We ran RPBE on the (112) surface of Ni6CuAl (space group P4/mmm) (remark: on (112), next to Ni) and found that its barrier to splitting adsorbed H2 in RPBE is 0.08 eV and its transition-state energy for splitting H2 in RPBE is -0.03 eV. We ran RPBE on the Co3FeB4 (012) surface (space group Pm) (remark: on the FeCoB2 side of (012), next to Fe) and found that its barrier to splitting adsorbed H2 in RPBE is 0.17 eV and its transition-state energy for splitting H2 in RPBE is -0.01 eV.